{"compound": "rock-salt PbSe", "space_group": "Fm-3m", "system": "(110) surface, 6.5 Å film", "method": "PET-MAD-S 1.6 (machine-learned potential)", "surface energy γ [J m-2]": 0.60}
{"compound": "CsRbFCl", "space_group": "P4mm", "system": "(110) surface, 12.6 Å film", "method": "SevenNet-l3i5+D3(BJ) (machine-learned potential)", "surface energy γ [J m-2]": 0.17}
{"compound": "Co2NiAl", "space_group": "#139", "system": "(100) face, d_slab = 3.5 Å", "method": "GGA-PBEsol", "surface energy γ [J m-2]": 2.44}
{"compound": "PdAu", "space_group": "#166", "system": "(11-20) face, d_slab = 8.5 Å", "method": "GGA-PBEsol", "surface energy γ [J m-2]": 1.66}
{"compound": "MgGeN2", "space_group": "#156", "system": "(11-20) face, d_slab = 16.0 Å", "method": "GGA-PBE", "remark": "doubtful: it includes the strain energy of another functional's geometry", "surface energy γ [J m-2]": 0.99}
{"compound": "GaSb", "system": "(110) face, d_slab = 17.6 Å", "method": "PET-MAD-S 1.6+D3(BJ) (machine-learned potential)", "surface energy γ [J m-2]": 0.70}
{"compound": "wurtzite AlSb", "space_group": "#186", "system": "(11-20) face, d_slab = 6.5 Å", "method": "PET-MAD-S 1.6 (machine-learned potential)", "surface energy γ [J m-2]": 0.61}
{"compound": "InAlGa2S6", "space_group": "#8", "system": "(010) face, d_slab = 5.5 Å", "method": "PW91", "remark": "doubtful: it includes the strain energy of another functional's geometry", "surface energy γ [J m-2]": 0.28}
{"compound": "GeSi4C", "space_group": "Cm", "system": "(010) surface, 7.1 Å film", "method": "PET-MAD-S 1.6 (machine-learned potential)", "surface energy γ [J m-2]": 1.41}
{"compound": "MoP", "space_group": "#187", "system": "(11-20) face, d_slab = 6.5 Å", "method": "optB88-vdW", "remark": "doubtful: it includes the strain energy of another functional's geometry", "surface energy γ [J m-2]": 2.49}
{"compound": "Pt2GeSi", "space_group": "#11", "system": "(010) face, d_slab = 3.6 Å", "method": "GGA-PBEsol", "surface energy γ [J m-2]": 1.15}
{"compound": "InGaN2", "space_group": "#166", "system": "(010) face, d_slab = 4.8 Å", "method": "GGA-PBE", "surface energy γ [J m-2]": 1.53}
{"compound": "CsAgCl2", "space_group": "#63", "system": "(001) face, d_slab = 11.6 Å", "method": "PBE+D4", "remark": "doubtful: it includes the strain energy of another functional's geometry", "surface energy γ [J m-2]": 0.22}
{"compound": "PtNiSi2", "space_group": "#31", "system": "(010) face, d_slab = 16.2 Å", "method": "r2SCAN meta-GGA", "surface energy γ [J m-2]": 1.93}
{"compound": "PtNi5", "space_group": "#12", "system": "(100) face, d_slab = 12.2 Å", "method": "GGA-PBEsol", "surface energy γ [J m-2]": 2.46}
{"compound": "CuGaAsBr", "space_group": "R3m", "system": "(11-20) surface, 4.1 Å film", "method": "PET-MAD-S 1.6 (machine-learned potential)", "surface energy γ [J m-2]": 0.38}